Task: estimate the HSE12s result for the (010) surface of La3Ir3Ga2 (Cmcm) (11.8 Å film).
Answer: calculated band gap 0.00 eV

Q: What does HSE give for Co3 Fe2 Pd3 (P3m1, No. 156)?
A: The calculated band gap is 0.00 eV.

Task: estimate the HSE result for the (11-20) As2 B4 P1 Sb1 surface (R3m, No. 160) (3.4 Å slab).
Answer: calculated band gap 2.04 eV

Task: estimate the HSE result for Ag1 Al1 Sr2 (P2₁/m, No. 11).
Answer: calculated band gap 0.00 eV

Task: estimate the GGA-PBEsol result for the (110) In3 Mg4 surface (Immm, No. 71) (7.8 Å slab).
Answer: calculated band gap 0.00 eV

Q: What does HSE give for the (10-10) surface of Hf5MoN6 (P-62m) (13.8 Å film)?
A: The calculated band gap is 0.00 eV.

Task: estimate the r²SCAN result for Mg1 Mn1 Pt1 Rh1 (F-43m, No. 216).
Answer: calculated band gap 0.00 eV

Task: estimate the HSE result for ordered KAl₀.₅Ga₀.₅Se₂ (C2, No. 5).
Answer: calculated band gap 3.58 eV

Q: What does HISS give for the (100) surface of In3B2PAs4 (Imm2) (7.6 Å film) (remark: doubtful)?
A: The calculated band gap is 0.28 eV.

Task: estimate the HSE result for the (101) ordered IrIn₀.₂Al₀.₈ surface (P4/mmm, No. 123) (8.8 Å slab).
Answer: calculated band gap 0.00 eV

Q: What does HSE give for the (010) surface of Pd2Se3 (Pbcn) (13.0 Å film)?
A: The calculated band gap is 0.00 eV.

Q: What does HSE give for the (100) In4 Pd1 Sr1 surface (P2₁/m, No. 11) (4.4 Å slab)?
A: The calculated band gap is 0.00 eV.

Task: estimate the HSE03 result for the (001) Ge1 Ir1 Mg1 surface (P4/nmm, No. 129) (12.3 Å slab).
Answer: calculated band gap 0.00 eV

Q: What does HSE give for the (100) Nb10 Ta1 surface (C2/m, No. 12) (16.2 Å slab)?
A: The calculated band gap is 0.00 eV.

Q: What does PBEsol+DMFT give for In2 Mg1 Rh3 (P-3m1, No. 164)?
A: The calculated band gap is 0.00 eV.

Q: What does DFT-LDA give for the (001) Cl3 K1 surface (P-1, No. 2) (15.2 Å slab)?
A: The calculated band gap is 2.25 eV.